Task: estimate the PBEsol result for Au7Sb3 [C2/m].
Answer: formation energy 0.02 eV per atom

Q: What does r2SCAN give for FrLiPo [P4/nmm]?
A: The formation energy is -1.07 eV per atom.

Task: estimate the vdW-DF2 result for monoclinic Sr<sub>3</sub>Zn<sub>6</sub>Al<sub>3</sub>Si<sub>2</sub>Ge [C2] (remark: doubtful: it includes the strain energy of another functional's geometry).
Answer: formation energy -0.30 eV per atom

Task: estimate the PET-OMat-S (machine-learned potential) result for orthorhombic Nb<sub>6</sub>SnGeC<sub>2</sub> [Amm2].
Answer: formation energy -0.47 eV per atom

Q: What does LDA give for tetragonal Pd<sub>2</sub>AuGa<sub>2</sub> [P4/mbm] (remark: doubtful: it includes the strain energy of another functional's geometry)?
A: The formation energy is -0.49 eV per atom.

Task: estimate the PBEsol result for monoclinic Cu<sub>2</sub>HgSiSeTe<sub>3</sub> [Cm].
Answer: formation energy -0.12 eV per atom

Task: estimate the SevenNet-0+D3(BJ) (machine-learned potential) result for MgSO4 [I41/amd].
Answer: formation energy -2.04 eV per atom
When MgSO4 (Cmcm) is measured, the formation enthalpy is -1284.9 kJ/mol, or -2.2195 eV/atom (298 K).

Task: estimate the HSE06 result for rhombohedral Ti<sub>2</sub>Ni<sub>2</sub>Zn<sub>3</sub> [R-3m] (remark: doubtful: it includes the strain energy of another functional's geometry).
Answer: formation energy -0.28 eV per atom

Q: What does LDA give for trigonal Hf<sub>2</sub>Zr<sub>3</sub>N<sub>4</sub> [P-3m1] (remark: doubtful: it includes the strain energy of another functional's geometry)?
A: The formation energy is -2.14 eV per atom.

Task: estimate the r2SCAN+D3(BJ) result for monoclinic YSc<sub>3</sub>CNS<sub>2</sub> [C2/m].
Answer: formation energy -1.93 eV per atom

Task: estimate the HSE06 result for SrY4Se5 [R-3m].
Answer: formation energy -2.03 eV per atom

Q: What does PET-OMat-S (machine-learned potential) give for orthorhombic Ca<sub>2</sub>Pb<sub>4</sub>Te<sub>2</sub>Se<sub>3</sub>S [Pmmm]?
A: The formation energy is -0.94 eV per atom.

Task: estimate the HSE06 result for LaNiGa3 [I-4m2] (remark: doubtful: it includes the strain energy of another functional's geometry).
Answer: formation energy -0.62 eV per atom

Q: What does PBEsol give for tetragonal Mg<sub>5</sub>STe<sub>4</sub> [I-4m2]?
A: The formation energy is -0.92 eV per atom.

Q: What does PBEsol give for hexagonal PdNiGe [P-62m]?
A: The formation energy is -0.48 eV per atom.

Task: estimate the PET-OMAD-S (machine-learned potential) result for orthorhombic Y<sub>2</sub>LuAu<sub>5</sub> [Amm2].
Answer: formation energy -0.80 eV per atom

Q: What does HSE06 give for orthorhombic In<sub>2</sub>BPAs<sub>2</sub> [Imm2] (remark: doubtful: it includes the strain energy of another functional's geometry)?
A: The formation energy is 0.03 eV per atom.

Task: estimate the PET-OMat-S (machine-learned potential) result for triclinic Ga<sub>2</sub>Al<sub>2</sub>Te<sub>5</sub>Se [P1].
Answer: formation energy -0.44 eV per atom

Task: estimate the r2SCAN result for tetragonal BiSbO<sub>4</sub> [I4<sub>1</sub>/a].
Answer: formation energy -1.39 eV per atom

Q: What does PBEsol give for Hg2Mg3ZnSSe5 [Cm]?
A: The formation energy is -0.78 eV per atom.

Task: estimate the PBEsol result for tetragonal K<sub>2</sub>NaTiOF<sub>5</sub> [I4mm].
Answer: formation energy -3.06 eV per atom

Task: estimate the PBEsol result for rhombohedral TiNi<sub>3</sub>Si<sub>8</sub> [R-3m].
Answer: formation energy -0.42 eV per atom

Task: estimate the SOGGA result for monoclinic Ca<sub>3</sub>Hf<sub>2</sub>TaN<sub>6</sub> [C2/m] (remark: doubtful: it includes the strain energy of another functional's geometry).
Answer: formation energy -1.63 eV per atom

Q: What does r2SCAN give for CuAgAl2STe3 [P1]?
A: The formation energy is -0.53 eV per atom.